Calculated properties

α-Al2O3 [R-3c], C on O's site next to Cl on O's site, charge 0, spin 1/2, about C1 symmetry, nucleus: O with 4 Al at 1.86 to 1.96 Å, 2.69 Å from the atom with the most spin
functional: r2SCAN on HSE06 geometries
quadrupole coupling eQVzz/h of ¹⁷O: 2.15 MHz
net spin on the atom (in its Voronoi cell): 0.041 electrons